Within DFT (PBE), Pt2GeSi (Pmn21) is found to have a density of states within about 0.4 eV of the Fermi energy of 0.268 states/eV per atom.

Within PBE+D3(BJ), trigonal ZrTiSe4 (No. 164) (superlattice period 1 + 1) is found to have a density of states within about 0.4 eV of the Fermi energy of 0.267 states/eV per atom.

Within DFT-LDA, NiCuAl (I4mm) is found to have a density of states within about 0.4 eV of the Fermi energy of 0.454 states/eV per atom.

trigonal ZrWN2 (No. 164) (superlattice period 1 + 1) was studied in DFT (PBE), where its density of states within about 0.4 eV of the Fermi energy equals 0.321 states/eV per atom.